Simulation summary

## TiSiO₄ in Cmmm, #65
PBEsol results
orientationally averaged effective hole mass (harmonic average): 1.768 m_0
Hill shear modulus: 149.7 GPa
Hill-averaged Young's modulus: 375.9 GPa
VRH Poisson's ratio: 0.256
longitudinal sound velocity vl (polycrystalline): 10.36 km/s

## MgCdZnO₃ in P2₁, #4
PBEsol results
remark: doubtful: it relaxed to a cell whose proportions differ from the given one's by over 8%
orientationally averaged effective hole mass (harmonic average): 0.665 m_0
Hill shear modulus: 30.09 GPa
Hill-averaged Young's modulus: 83.13 GPa
VRH Poisson's ratio: 0.382
longitudinal sound velocity vl (polycrystalline): 5.449 km/s

## H4SnN2F2 in C2/m, +1.5% shear strain between [001] and [010]
LDA results
remark: doubtful
orientationally averaged effective hole mass (harmonic average): 0.964 m_0

## LaYO₃ in P3m1, #156, +2.4% biaxial strain parallel to (0001)
TPSS results
remark: doubtful
orientationally averaged effective hole mass (harmonic average): 1.227 m_0

## HfSnSi₂O₈ in I-4m2, #119
MS2 results
orientationally averaged effective hole mass (harmonic average): 2.286 m_0

## La3YO6 in Pm, -1% biaxial strain in the (001) plane
SCAN results
remark: doubtful
orientationally averaged effective hole mass (harmonic average): 1.644 m_0

## SrCaHf₂O₆ in I-42m, #121, -2.4% biaxial strain parallel to (001)
PBEsol results
remark: doubtful
orientationally averaged effective hole mass (harmonic average): 0.830 m_0

## Mg3SSeTe in P3m1, -0.5% uniaxial strain along [11-20]
PBE results
orientationally averaged effective hole mass (harmonic average): 0.478 m_0
strain energy: 0.102 meV per atom
uniaxial tensile stress (negative in compression): -0.226 GPa

## WMoS₂Se₂ in P3m1, #156, -0.5% biaxial strain parallel to (0001)
LDA results
orientationally averaged effective hole mass (harmonic average): 0.737 m_0

## LiGaO2 in P4/mmm
PW91 results
orientationally averaged effective hole mass (harmonic average): 1.170 m_0

## Rb₂NaYF₆ in Fm-3m, #225, in the Cs₂NaYF₆ lattice
PBE results
remark: doubtful
orientationally averaged effective hole mass (harmonic average): 5.027 m_0

## Mg₂CdZn₂O₅ in R3m, #160, uniaxial ε_[0001] = +3%, ε⊥ = 0
PBEsol results
orientationally averaged effective hole mass (harmonic average): 0.658 m_0
strain energy: 7.486 meV per atom
uniaxial tensile stress (negative in compression): 6.552 GPa

## TaNb₂AsO₁₀ in Pm, #6, pressure: 2.5 GPa
GLLB-SC results
remark: doubtful
orientationally averaged effective hole mass (harmonic average): 7.427 m_0

## GeSn3O4 in P4mm, on the lattice of CdSn3O4
LDA results
orientationally averaged effective hole mass (harmonic average): 1.442 m_0

## BaSrZr₂O₆ in R3m, #160
PBE results
orientationally averaged effective hole mass (harmonic average): 1.252 m_0

## Dion–Jacobson layered perovskite CsLaNb₂O₇, ε_[100] = -1%, uniaxial
RPBE results
orientationally averaged effective hole mass (harmonic average): 1.520 m_0

## BaHg2Si2Se7 in Pc
PBE results
orientationally averaged effective hole mass (harmonic average): 0.767 m_0

## SrSbSe₂Cl, atomically thin sheet
PBEsol results
remark: doubtful: the gap is so narrow that the bands may be inverted
orientationally averaged effective hole mass (harmonic average): 0.603 m_0

## Si₂GeO₆ in C222, #21, ε_[100] = -2%, uniaxial
PBEsol results
remark: doubtful
orientationally averaged effective hole mass (harmonic average): 2.634 m_0

## GaAlO₃ in Cm, #8, ε_[001] = +1.5%, uniaxial
PBEsol results
orientationally averaged effective hole mass (harmonic average): 3.284 m_0
strain energy: 1.577 meV per atom
uniaxial tensile stress (negative in compression): 3.595 GPa

## TaNbSb₂O₁₀ in Pm, #6
GLLB-SC results
orientationally averaged effective hole mass (harmonic average): 2.691 m_0

## Pb₃SrNb₂O₉ in P-3m1, #164
BLYP results
remark: doubtful
orientationally averaged effective hole mass (harmonic average): 2.748 m_0

## SnSSe, sheet
r²SCAN results
orientationally averaged effective hole mass (harmonic average): 0.399 m_0

## LaScAl₂O₆ in I-42m, #121
PBE results
orientationally averaged effective hole mass (harmonic average): 1.022 m_0